Computed values

## AlIn6As5Sb2 (Cm)
PET-OMat-S (machine-learned potential) results
arithmetic mean of the Voigt and Reuss shear moduli: 24.29 GPa
Hill-averaged Young's modulus: 61.97 GPa
νH: 0.275
HV (empirical estimate): 3.669 GPa
vL (polycrystal): 3.887 km s⁻¹
transverse sound velocity vt of the polycrystalline aggregate: 2.164 km s⁻¹